Fe2Co (I4/mmm), (110) surface, 9.9 Å film / r2SCAN / specific surface energy: 2.70 J/m^2
rhombohedral Cd2HgO3(11-20) slab (R-3m, rhombohedral), thickness t = 6.8 Å / vdW-DF2 / specific surface energy: 0.83 J/m^2
rhombohedral In5Sn(10-10) slab (R32, rhombohedral), thickness t = 6.6 Å / PBEsol / specific surface energy: 0.44 J/m^2
Ti2TaZn (P4/mmm), (110) surface, 4.5 Å film / BEEF-vdW (remark: doubtful: it includes the strain energy of another functional's geometry) / specific surface energy: 1.94 J/m^2